DFT results

RbCdBiBr₅Cl (P1) / DD-r2SCANH / calculated electronic band gap: 5.64 eV
Po (311) surface (Pm3̄m), 5.0 Å thick film / r²SCAN / calculated electronic band gap: 0.00 eV; vs experimental value: bulk Po (Pm-3m): band gap = 0 eV (metallic, no gap)